Simulation summary

rhombohedral Ni$_3$Ga$_2$S$_2$ (R$\bar{3}$m) | r²SCAN | resistivity–mean free path product along the worst axis: 18.6 ×10⁻¹⁶ Ω m² | current spin polarization: 1 %
cubic Rb$_2$ZnNiF$_6$ (Fm$\bar{3}$m) | r²SCAN+U | n(Rb 4p) per atom summed over filled states: 6.0 | rubidium 4p band centre (filled states only, valence band top at zero): -7.71 eV | n(Zn 3d) per atom summed over filled states: 10 | zinc 3d band centre (filled states only, valence band top at zero): -3.56 eV | n(Ni 3d) per atom summed over filled states: 8.1 | nickel 3d band centre (filled states only, valence band top at zero): -1.94 eV
cubic Zr$_{32}$C$_{31}$ (Pm$\bar{3}$m) | r²SCAN (remark: metallic, and in good metals electrons carry most of the heat) | K/μ: 1.33 | longitudinal sound velocity: 8.29 km s⁻¹ | v$_t$: 5.08 km s⁻¹ | mean sound velocity v$_m$: 5.61 km s⁻¹ | T$_{Debye}$: 705 K | minimum lattice thermal conductivity: 1.8 W/mK
Ca2Ru2Si2C (C2/m) | r²SCAN | magnitude of the Ru quadrupole coupling constant: 17.7 MHz | highest nuclear quadrupole resonance frequency of ruthenium: 4.85 MHz | electric field gradient V$_{zz}$ at Si: 3.47 ×10²¹ V/m² | EFG asymmetry (Si): 0.77 | electric field gradient V$_{zz}$ at C: -3.43 ×10²¹ V/m² | EFG asymmetry (C): 0.51
cubic Cu$_6$ScO$_8$Cl (Fm$\bar{3}$m) | r²SCAN | average QTAIM charge of Cu: 1.22 e | average QTAIM charge of Sc: 2.15 e | average QTAIM charge of Cl: -0.77 e | average QTAIM charge of O: -1.08 e
rhombohedral MgRhF$_6$ (R$\bar{3}$) | r²SCAN | shear modulus of elasticity: 31.7 GPa | Young's modulus E: 72.6 GPa | Poisson coefficient: 0.14 | crystallographic density D$_x$: 4.10 g/cm3 | B: 30.2 GPa | universal anisotropy: 2.8
triclinic Li$_6$ReO$_6$ (P$\bar{1}$) | r²SCAN shifted to the HSE06 gap | static index of refraction (electronic only): 2.08 | high-frequency dielectric constant: 4.35 | real part of the complex refractive index at 589 nm: 1.28 | static electronic birefringence: 0.122 | birefringence at 589 nm: 0.502 | energy at which direct absorption first reaches 1 per micrometre: 1.65 eV
tetragonal Pd$_{12}$Ga$_3$Sn (P4/mmm) | r²SCAN | average QTAIM charge of Pd: -0.25 e | average QTAIM charge of Ga: 0.69 e | average QTAIM charge of Sn: 0.89 e
trigonal AgHgRhF$_6$ (P$\bar{3}$1c) | r²SCAN | first-neighbor distance r(Rh–F): 1.98 Å | first-neighbor distance r(Hg–F): 2.34 Å | first-neighbor distance r(Ag–F): 2.43 Å
rhombohedral Mg$_3$Rh$_3$Bi (R$\bar{3}$m) | r²SCAN | average QTAIM charge of Mg: 1.57 e | average QTAIM charge of Rh: -1.55 e | average QTAIM charge of Bi: -0.04 e
orthorhombic La$_2$YAl$_2$ (Immm) | r²SCAN | real part ε$_1$ of the complex permittivity for 633 nm light: -2.6 | ε″(633 nm): 20
La2Pd2Zn (P4/mbm) | r²SCAN | volume: 24 A^3/atom
monoclinic Nd$_2$B$_6$O$_{10}$(OH)$_4$·H$_2$O (C2/c) | r²SCAN+rVV10 | effective mass of electrons in the layer plane: 2.7 m_0 | electron density-of-states effective mass: 7.4 m_0 | conduction-band effective DOS at room temperature: 5.1e+20 per cm³ | ΔE to next CB: 0.00 eV | effective mass of holes: 9.2 m_0 | in-plane hole mass: 6.2 m_0
tetragonal SrAg$_3$In$_4$ (P4/mmm) | r²SCAN | formation energy per atom: -0.2 eV atom⁻¹
Li7SbO6 (P1) | r²SCAN + SOC | spin splitting ΔE$_{VB}$: 2 meV | spin splitting Δ$_{CB}$: 0.00 meV
monoclinic LaRhGe (P2$_1$/c) | r²SCAN | elastic tensor component C$_{46}$: -4.7 GPa